Computed values

[r2SCAN molecular dynamics] AlSb (F4̄3m, cubic), Sb knock-on, PKA coordinated by 4 Al, 144-atom supercell, 0 K, recoil direction [0.17 -1 0.01], 48° from the direction to a bonded neighbor, impact parameter 1.8 Å with the Al atom 4.8 Å ahead, single trajectory, PKA energy 14.3 eV: PE at 7.57 fs, referenced to the perfect lattice = 0.56 eV, PE at 9.98 fs, referenced to the perfect lattice = 0.93 eV, PE at 14.92 fs, referenced to the perfect lattice = 1.79 eV, PE at 22.73 fs, referenced to the perfect lattice = 2.94 eV, PE at 34.12 fs, referenced to the perfect lattice = 4.10 eV, PE at 53.52 fs, referenced to the perfect lattice = 6.58 eV
[PBEsol on r2SCAN geometries] Sb₂Te₃, Sb knock-on, tetradymite, 140-atom cell, T = 0 K, lattice relaxed with r2SCAN+rVV10, knock-on atom with 6 Te neighbours, direction about 3° from pointing straight at one of them, 3° from pointing straight at a bonded neighbour, 54° to the c axis, 0.1 Å miss distance from the Te atom 3.0 Å ahead, one MD trajectory, recoil energy 14.3 eV (remark: not checked against measurements): trajectory maximum of E_pot − E_pot(perfect crystal) = 9.05 eV